First-principles data

r2SCAN run on Mg2CdTe3 [Cmc21] finished: bulk modulus = 38 GPa
r2SCAN run on CuLaS₃Sr [Pnma] finished: bulk modulus = 67 GPa
r2SCAN run on PdSiSr [P2₁3] finished: bulk modulus = 75 GPa
r2SCAN+rVV10 run on Bi₂Se₄Sr [R3̄m] finished: bulk modulus = 36 GPa
r2SCAN run on CuS₂Y [P3m1] finished: bulk modulus = 80 GPa
r2SCAN run on C₂WY [Pnma] finished: bulk modulus = 215 GPa
r2SCAN run on Ga₂GeN₄Zn [Pmn2₁] finished: bulk modulus = 192 GPa
r2SCAN run on Hf2VFeAl2 [Cmcm] finished: bulk modulus = 125 GPa
r2SCAN+rVV10 run on GdI2 [P63/mmc] finished: bulk modulus = 22 GPa
r2SCAN run on Ba₇C₈F₁₆O₂₄WZn₈ [P1] finished: bulk modulus = 62 GPa
r2SCAN run on B₄CoFe₃ [Pm] finished: bulk modulus = 237 GPa
r2SCAN run on Cu11Ag9 [Cm] finished: bulk modulus = 126 GPa
r2SCAN+rVV10 run on S₂SeZn₃ [Cmc2₁] finished: bulk modulus = 76 GPa
r2SCAN run on GeO [P212121] finished: bulk modulus = 30 GPa
r2SCAN+rVV10 run on Br₃LiSn [R3c] finished: bulk modulus = 16 GPa
r2SCAN run on B₆LaPd₁₂ [Cmc2₁] finished: bulk modulus = 160 GPa
r2SCAN run on MgPd₈Sb₂ [Immm] finished: bulk modulus = 143 GPa
r2SCAN run on LiNb₃O₈ [P2₁/c] finished: bulk modulus = 106 GPa
r2SCAN run on PdRh₂Te₆ [C2/m] finished: bulk modulus = 76 GPa
r2SCAN run on Y3ZrO [Pm-3m] finished: bulk modulus = 71 GPa
r2SCAN run on N₂₀Nb₁₅Sr [Cm] finished: bulk modulus = 207 GPa
r2SCAN run on wurtzite InSb finished: bulk modulus = 43 GPa [expt.: InSb (zincblende, F-43m): bulk modulus 46 GPa]
r2SCAN run on CsN₂O₆ [C2/c] finished: bulk modulus = 12 GPa
r2SCAN run on Pd5SnSi [P4/mmm] finished: bulk modulus = 172 GPa